When a CrB-type ScGa(100) slab (11.9 Å thick layer) is calculated with HSE06 (remark: doubtful: it includes the strain energy of another functional's geometry), the surface energy per unit area is 1.66 J m⁻².
When the (101) surface of Y5Cu4Al in P4/mmm (10.1 Å film) is calculated with GGA-PBEsol, the surface energy per unit area is 1.54 J m⁻².